crystal & case & functional & remark & result \\
\hline
Cl-terminated Si0.5Ge0.5(100)-(2×1) (one Cl per dimer atom) & one impact of a neutral 50 eV Ar atom, perpendicular impact 0.1 Å from the topmost atom (Cl), trajectory 0.10 Å from Cl at +2.0 Å relative to the top and 0.75 Å from Ge at the top, substrate T = 0 K & r2SCAN molecular dynamics & the slab is thin for this impact; one trajectory, not a mean & final kinetic energy of the remaining atoms after 633 fs 7.07 eV; potential-energy increase ΔEp in the final frame, at 633 fs 19.78 eV; heat carried away to the surrounding material via damping during the entire 633 fs simulation 21.71 eV \\
α-cristobalite SiO2(101) with 4.9 single silanols per nm² & one impact of a neutral 25 eV Ar atom, incident along the normal, aimed at a point 0.1 Å from the highest Si atom, on a line that passes 0.87 Å from O at the top and 1.68 Å from H 0.1 Å above the top, slab at 0 K & r2SCAN molecular dynamics & the total energy wasn't well conserved; one trajectory, not a mean & final kinetic energy of the remaining atoms after 315 fs 5.27 eV; potential-energy increase ΔEp in the final frame, at 315 fs 4.46 eV; heat carried away to the surrounding material via damping during the entire 315 fs simulation 13.80 eV \\